Calculated properties

W₃B₂ [P4/mbm, No. 127], gallium substitutional on boron, substituted fraction x = 1/12 by SG4 => substitution energy E_sub 2.5 eV
Ge₆SnSe₈ [R-3, No. 148], 2D sheet, 1-layer-thick film by DFT (LDA) (remark: doubtful: it includes the strain energy of another functional's geometry) => E_form -0.1 eV atom⁻¹